Simulation summary

1. ZnBeTe2 (space group I-42d): hybrid DFT (HSE06) magnetization M 0.00 μ_B/atom
2. Sn3V2Zr3B (space group No. 193): DFT (r2SCAN) magnetization M 0.00 μ_B/atom
3. HoKS2 (space group No. 194): r2SCAN+rVV10 (remark: 4f moments left out) magnetization M 0.00 μ_B/atom
4. Ga3Rb (space group No. 119): DFT (r2SCAN) magnetization M 0.00 μ_B/atom
5. TlCdAs (space group No. 156): DFT (r2SCAN) magnetization M 0.00 μ_B/atom
6. LaBF6 (space group No. 4): r2SCAN+rVV10 magnetization M 0.00 μ_B/atom
7. Cu8P (space group Cmcm): DFT (r2SCAN) magnetization M 0.00 μ_B/atom
8. ZnAs2 (space group No. 141): r2SCAN+rVV10 magnetization M 0.00 μ_B/atom
9. Hg7Br4 (space group No. 12): r2SCAN+D4 magnetization M 0.00 μ_B/atom
10. Mg4Na3RbF12 (space group No. 63): DFT (PBEsol) magnetization M 0.00 μ_B/atom
11. Ba4AsNTe (space group No. 107): r2SCAN+rVV10 magnetization M 0.00 μ_B/atom
12. LiAlCl4 (space group I41/a): r2SCAN+rVV10 magnetization M 0.00 μ_B/atom
13. Al5Ba (space group No. 191): DFT (r2SCAN) magnetization M 0.00 μ_B/atom
14. RaPdAs (space group P63/mmc): DFT (r2SCAN) magnetization M 0.00 μ_B/atom
15. BiNa3 (space group No. 225): r2SCAN+rVV10 magnetization M 0.00 μ_B/atom
16. Sn2NaS (space group No. 166): r2SCAN+rVV10 magnetization M 0.00 μ_B/atom
17. CaAlSi3 (space group P3m1): DFT (r2SCAN) magnetization M 0.00 μ_B/atom
18. Zr2MgC (space group No. 194): DFT (r2SCAN) magnetization M 0.04 μ_B/atom
19. SrZn2N2 (space group P-3m1): r2SCAN+rVV10 magnetization M 0.00 μ_B/atom
20. Cs2KYCl6 (space group Fm-3m): r2SCAN+rVV10 magnetization M 0.00 μ_B/atom
21. BaMgRh2H4 (space group P4/mmm): r2SCAN+rVV10 magnetization M 0.00 μ_B/atom
22. Mg3Ca3Ge2S8 (space group No. 160): hybrid DFT (HSE06) magnetization M 0.00 μ_B/atom
23. Be7SiN6 (space group Pmn21): DFT (r2SCAN) magnetization M 0.00 μ_B/atom
24. TiCu2Tl2S4 (space group No. 132): DFT (r2SCAN) magnetization M 0.00 μ_B/atom
25. Rb2O (space group No. 136): rev-vdW-DF2 magnetization M 0.00 μ_B/atom
26. Ga6Sr (space group No. 123): DFT (r2SCAN) magnetization M 0.00 μ_B/atom
27. Hf3SbTe3 (space group P63/m): DFT (PBEsol) magnetization M 0.00 μ_B/atom
28. AuGa4 (space group Im-3m): DFT (r2SCAN) magnetization M 0.00 μ_B/atom
29. SiH (space group Pnma): r2SCAN+D4 magnetization M 0.00 μ_B/atom
30. Nb3S4 (space group No. 176): DFT (r2SCAN) magnetization M 0.00 μ_B/atom
31. Zn3CuTe3Br (space group No. 160): r2SCAN+rVV10 magnetization M 0.00 μ_B/atom
32. LiRb2Cl3 (space group No. 129): r2SCAN+rVV10 magnetization M 0.00 μ_B/atom